[CCSD(T)//ωB97X-D3(BJ)] homogeneous gas-phase protolytic reaction between SnH3(CH3) and H2 producing SnH4 and CH4 (remark: the same calculation in ωB97M-V missed its lab check on activation energies; its basis overbinds saddles with such heavy atoms, so the barrier is probably too low): activation enthalpy at 298 K relative to the separated reactants on the singlet surface = 295.1 kJ mol⁻¹
[rev-vdW-DF2//r²SCAN+rVV10] a-AlOF, ligand transfer F* + BBr3 → Br* + BFBr2, which hands Br to a top Al atom (originally bonded to 4 F and 2 O), 1.39 nm² supercell (remark: r2SCAN+rVV10 missed its lab check on barriers; a lower path may exist; includes a rearrangement after desorption; one site of one small amorphous model; the saddle may be that of another motion; the starting site has a lower form): overall barrier including desorption (largest rise from any state to a later one) = 0.85 eV
[ωB97M-V//ωB97X-D3(BJ)] the reactant complex of the gas-phase ligand exchange TaHI4 + AlH3 → TaH2I3 + AlH2I, singlet (remark: not checked against measurements): H_rel (298 K, separated reactants as zero) = -118.9 kJ mol⁻¹
[r²SCAN ΔSCF on r²SCAN+rVV10 geometries] GaN(10-10) surface with every topmost Ga capped by one NH2 and every topmost N by one H, O atom (bonded to N and Ga of the surface; accepting an H bond from N) of reacted atomic O (turned into H2NO (with NH2 from the slab, on Ga)), surface coverage 1.01 nm⁻² (remark: its lab check passed, but had no case like this; other products may be lower): O 1s core ionization energy (relative to the vacuum level of the surface with no adsorbate, calibrated using one experimental peak) = 535.73 eV
[rev-vdW-DF2//r²SCAN+rVV10] m-HfO2(-111) chlorinated to 9.2 Cl per nm², reaction Hf(NH2)3* + Cl* + NH3(g) → Hf(NH2)4* + HCl(g) at a top Hf atom (originally bonded to 4 O and 3 Cl), 1.31 nm² supercell (remark: not checked against measurements; includes the strain of a crowded layer; may include a rearrangement of the surface): ΔE_uptake of the ligand = 0.59 eV
[HSE06 + transition-state theory with a kT/h prefactor] V_N near the SiO2/Al0.25Ga0.75N interface on the polar faces of Al0.25Ga0.75N, 0.7 Å into the Al0.25Ga0.75N from interface 2, the N face, (000-1), of Al0.25Ga0.75N against SiO2, total charge +1, reaction: among the atoms of the N vacancy + H2, a step that breaks Al-H, Ga-H, Ga-H and Si-H and forms Al-H, Ga-H, Ga-H and Si-H (remark: one path at one site in one model; a more direct path may be much lower; not checked against measurements): log10(kf/s⁻¹) with zero-point energy correction at 125 °C = -21.8, log10(kf/s⁻¹) with zero-point energy correction at 400 °C = -7.4, log10 of the reverse-reaction rate per second with zero-point vibrational energy correction, 125 °C = -21.8, log10 of the reverse-reaction rate per second with zero-point vibrational energy correction, 400 °C = -7.4
[r²SCAN+rVV10] gallium-doped Hf0.25Zr0.75O2, monoclinic P21/c polymorph, 6.25% cation-site substitution, 1.56% of O sites vacant as compensation, cell and ions relaxed to zero stress, single Zr23Hf7Ga2O63 SQS cell: lattice angle β = 99.1 °, V/N_cation = 34.73 Å3
[PBE0-D3(BJ)/SMD//B3LYP-D4 with 12 explicit outer waters] one-electron reduction of aqueous [MoO2F(OH)(H2O)2] to [MoOF(OH)3(H2O)]⁻ (remark: the method's mean absolute error on like measurements is 0.19 V): standard reduction potential on the SHE scale = -0.07 V
[optB86b-vdW on r²SCAN geometries] IrSi [Pnma, no. 62], vanadium-on-Ir substitution, chemical-potential range limited by precipitation of the pure elements or by vacancies forming spontaneously, without other compounds as competing phases (remark: not checked against measurements): solution energy of V under Ir-rich conditions, relative to bulk V = 0.67 eV, solution energy of V under Si-rich conditions, relative to bulk V = -0.62 eV
[DFT-HSE06] 3C-GaP, migration of the Se_P–V_P pair, path: the lowest for long-range travel, charge -2 (remark: not checked against measurements): activation barrier for hopping = 3.06 eV
[HSE06 ΔSCF on r²SCAN geometries] amorphous Ga-Zn mixed oxide with a molar Ga-to-Zn ratio of 1:1, O atom (neighbours Ga at 1.82 Å (which has 4 O), Ga at 1.84 Å (4 O), Zn at 2.08 Å (4 O); 2.6 Å from the defect) at an O vacancy with one H 2.5 Å away (charge -1; as H on metal; the missing O was bonded to 1 Ga and 2 Zn; the metals nearest to the vacant site are Ga at 1.6 Å, Zn at 1.7 Å, Zn at 2.2 Å, Ga at 2.9 Å and Ga at 3.3 Å) (remark: not checked against measurements; a learned potential made the glass; metals trap two of the electrons; without the cell's charged background, about 0.2 eV higher per unit of positive charge): ΔBE(O 1s) relative to the O mean in the defect-free film = -0.20 eV
[ωB97X-D3(BJ)] gas-phase conversion of IrCl(CO)3 to Ir(SiCl3)(CO)3 via silylation by SiHCl3 with release of HCl: d(Ir–Si) of the new bond in the first product = 2.40 Å, Mayer bond order (MBO) of the newly formed Ir–Si bond in the first product = 0.79, Hirshfeld partial charge on the Ir atom of the first product = -0.09 e, distance between the newly bonded H and Cl atoms in the second product = 1.28 Å, Mayer bond order of the new H-Cl bond in the second product = 0.99
[DFT-HSE06] cubic Y2O3 [Ia-3], F on O's site next to Hf on Y's site, charge -1, spin 1/2, on the Y site with 6 O at a mean 2.28 Å, about C1 symmetry, nucleus: O with 4 Y at 2.22 to 2.30 Å, 4.07 Å from the atom with the most spin: ¹⁷O A-tensor eigenvalue of smallest magnitude = -13.2 MHz, principal component of A(¹⁷O) with the second-largest magnitude = -13.8 MHz, largest-magnitude principal value of the ¹⁷O hyperfine tensor = -24.9 MHz, core-polarisation term of the isotropic ¹⁷O HFCC = 2.36 MHz
[rev-vdW-DF2] clean Mo(110), band of the symmetric Mo-C stretch of CH2 bonded to C and three Mo (mixed with the skeletal bend at Mo bonded to C and 10 Mo; one mode per cell) at the reacting site after the step Et* → CH2=CH2* + H* (earlier: Et is adsorbed alone), 1.1 nm² surface cell (remark: the product may have lower forms): average length of the bonds undergoing the stretching vibration = 2.393 Å
[DFT-r2SCAN] Mg [P63/mmc, no. 194], decohesion between adjacent (10-11) planes, fracture between adjacent planes of atoms initially 2.02 Å apart: unrelaxed separation energy at an opening displacement of 1.05 Å = 0.689 J m⁻², unrelaxed separation energy at an opening displacement of 1.4 Å = 0.925 J m⁻², unrelaxed separation energy at an opening displacement of 1.9 Å = 1.151 J m⁻², unrelaxed separation energy at an opening displacement of 2.6 Å = 1.315 J m⁻², unrelaxed separation energy at an opening displacement of 3.6 Å = 1.407 J m⁻², unrelaxed cleavage energy at full separation = 1.448 J m⁻²
[DFT-r2SCAN] amorphous In-Ga-Zn-O (In:Ga:Zn = 2:3:1), In atom (bonded to 6 O; 3.98 Å from the defect) at an O vacancy (charge +2; the missing O was bonded to 2 In, 1 Ga and 1 Zn; nearest metals In at 2.0 Å, Zn at 2.0 Å, In at 2.4 Å, Ga at 2.6 Å and Ga at 3.6 Å) (remark: not checked against measurements; a learned potential made the glass; without the cell's charged background, about 0.2 eV higher per unit of positive charge; with the core hole its sign may differ): initial-state In 1s binding energy relative to the average for indium in the defect-free film = 0.07 eV, initial-state In 1s core-level binding energy shift relative to the same atom in the defect-free structure = 0.29 eV